Computed values

tetragonal PbHgSe2 [P-4m2], on the lattice of HgPbS2 / DFT (LDA) (remark: doubtful: the gap is so narrow that the bands may be crossed or inverted) / computed bandgap 0.1 eV
trigonal Pt2Zr2Se7Te [P3m1], +3.6% shear strain between [1-100] and [11-20] / rev-vdW-DF2 / computed bandgap 0.0 eV
rhombohedral CuAg4Br5 [R3m] / HSE12 / computed bandgap 2.6 eV
trigonal NiPt2Ti3Si3 [P3m1], -1% uniaxial strain along [11-20] / hybrid DFT (HSE06) / computed bandgap 1.3 eV